{"compound": "Si", "space_group": "Fd-3m", "system": "ordered alloy with Sn on 1 of 8 Si sites, neutral Si7Sn cell of symmetry P-43m, in tension along [111], other stresses relaxed", "method": "RPBE", "true stress σ at a tensile strain of 15% [GPa]": 15.0, "true stress σ at a tensile strain of 17.5% [GPa]": 15.3, "true stress σ at a tensile strain of 20% [GPa]": 14.9}
{"compound": "aluminum nitride (AlN)", "space_group": "P6₃mc", "system": "ordered alloy with Y substituting for 1 of 8 Al atoms, wurtzite structure, neutral Al7YN8 cell of symmetry P3m1, in tension along [0001], other stresses relaxed", "method": "GGA-PBEsol", "true stress σ at a tensile strain of 13% [GPa]": 29.4, "true stress σ at a tensile strain of 13.4% [GPa]": 29.6, "true stress σ at a tensile strain of 13.8% [GPa]": 29.7, "true stress σ at a tensile strain of 14.1% [GPa]": 29.8}
{"compound": "tantalum (Ta)", "space_group": "Im3̄m", "system": "in tension along [110], other stresses relaxed", "method": "GGA-PBEsol", "true stress σ at a tensile strain of 1% [GPa]": 1.88, "true stress σ at a tensile strain of 2.5% [GPa]": 4.57, "true stress σ at a tensile strain of 5% [GPa]": 8.83, "true stress σ at a tensile strain of 7.5% [GPa]": 11.6}